When NH3 adsorbed on Ru(10-15) precovered with 1.8 acac per nm² (1.69 nm² cell, acac: acetylacetonate) is calculated with rev-vdW-DF2 (remark: this method missed its lab check on clean surfaces; the clean surface's cell may differ in width), the change in adsorption energy from the clean surface (positive if weaker) is -0.34 eV.